A pair made of Ca replacing Zr and Ta replacing Zr in m-ZrO2 (charge 0, spin 1/2, about C1 symmetry, nucleus: Zr with 7 O at 2.07 to 2.22 Å, 2.22 Å from the atom with the most spin) was studied in DD-PBE0 on HSE06 geometries (remark: this charge is never the stable one; the isotropic part lacks core polarization), where its axial ⁹¹Zr hyperfine coupling b (A∥ = a + 2b) equals 0.43 MHz.